- OH/H-terminated Si(100)-(2×1), one of each per dimer, with all OH groups on the same side of the dimer row, reaction O-H* + O-AlCl2* → (O)2AlCl* + HCl (later ligand exchange; following O-H* + AlCl3 → O-AlCl2* + HCl; the grafted Al is bonded to one O and one OH of the surface), cell cross-section 1.18 nm² parallel to the surface: rev-vdW-DF2//r2SCAN+rVV10 (remark: r2SCAN+rVV10 missed its lab check on barriers) activation barrier 0.97 eV, reverse barrier (from the adsorbed products) 0.10 eV, overall barrier (largest rise from any state to a later one, desorption included) 1.41 eV